Computed values

1. Y3AgGa12 [P4/mmm, no. 123]: r2SCAN+D3(BJ)-ATM electronic density of states near the Fermi level (within about 0.4 eV) 0.315 states/eV per atom
2. Ag3CuIn8 [P422, no. 89], neutral Ag_i, 24-atom supercell: N12 electronic density of states near the Fermi level (within about 0.4 eV) 0.350 states/eV per atom